Crystal  Space group  Case  Method  Remark  Result  observed
Na2CoSnO4  P2/m  Cl substituting for O (3-fold site), 1 in 16  r2SCAN50  doubtful: the moment doesn't fit the electron count, so bands are partly filled on this k-mesh  calculated widest gap near the Fermi level 4.780 eV; calculated gap between filled and empty levels 0.000 eV; net spin moment of the cell 12 μB; largest spin moment on one atom 2.775 μB  -
Sb2AsS2  C2/m  gallium replacing antimony (3-fold site), site fraction 1/12  HSE06+D3(BJ)  -  calculated widest gap near the Fermi level 1.018 eV; calculated gap between filled and empty levels 1.018 eV  -
Tl5HgNb2S8  C2  pair arrangement: intermediate  DFT (PBEsol)  -  calculated widest gap near the Fermi level 1.356 eV; calculated gap between filled and empty levels 1.356 eV  -
ferroelectric LiTaO3  -  -  HSE03+SOC  -  calculated widest gap near the Fermi level 5.031 eV; calculated gap between filled and empty levels 5.031 eV  band gap = 4.7 eV
CaCu2O4  I41/a  Mg substituting for Ca, 1 in 4  hybrid DFT (HSE06)  -  calculated widest gap near the Fermi level 2.108 eV; calculated gap between filled and empty levels 2.108 eV  -
Ge4Si3  Cm  neutral lithium at an interstitial site, 42 atoms/cell  hybrid DFT (HSE06)  -  calculated widest gap near the Fermi level 0.989 eV; calculated gap between filled and empty levels 0.000 eV  -
NaMnO4  P2_1/c  -  hybrid DFT (HSE06)  -  calculated widest gap near the Fermi level 3.163 eV; calculated gap between filled and empty levels 3.163 eV  -
Li3ScB2O6  P21/c  -  DFT (PBEsol)  -  calculated widest gap near the Fermi level 4.696 eV; calculated gap between filled and empty levels 4.696 eV  -
Li2BF5  I4_1/amd  neutral vacancy on the boron sublattice, 32 atoms/cell  hybrid DFT (HSE06)  doubtful: the cell, or its vacuum, may be too small for this result  calculated widest gap near the Fermi level 6.810 eV; calculated gap between filled and empty levels 0.000 eV; net spin moment of the cell 1 μB; largest spin moment on one atom 0.345 μB  -
LaYO3  P6/mmm  sulfur replacing oxygen, site fraction 1/18  SCAN+rVV10  -  calculated widest gap near the Fermi level 2.164 eV; calculated gap between filled and empty levels 2.164 eV  -
CoGeO3  C2/c  neutral Ge-on-Co antisite (site 2 of 2), 40-atom cell  CAM-B3LYP  -  calculated widest gap near the Fermi level 5.724 eV; calculated gap between filled and empty levels 5.724 eV; net spin moment of the cell 21 μB; largest spin moment on one atom 2.701 μB  -
KAu2PSe4  I222  -  PBE0+SOC  -  calculated widest gap near the Fermi level 2.393 eV; calculated gap between filled and empty levels 2.393 eV  -